Calculated properties

| Compound | Space group | System | Method | Remark | Initial-state Si 2p core-level shift ΔEB with respect to the perfect crystal for the atom at 4.3 Å from the defect centre [eV] | Initial-state Si 2p core-level shift ΔEB with respect to the perfect crystal for the atom at 4.6 Å from the defect centre [eV] | Initial-state Si 2p core-level shift ΔEB with respect to the perfect crystal for the atom at 4.7 Å from the defect centre [eV] | Initial-state Si 2p core-level shift ΔEB with respect to the perfect crystal for the atom at 5.2 Å from the defect centre [eV] |
|---|---|---|---|---|---|---|---|---|
| diamond cubic silicon | Fd-3m, No. 227 | complex of C on a lattice site and interstitial Cl, charge +1 | r2SCAN meta-GGA | such values missed their lab check; one k-point can split like atoms by about 0.3 eV; the frozen core may make Si's shifts 10 to 20% too large | 0.35 | 0.39 | 0.26 | 0.36 |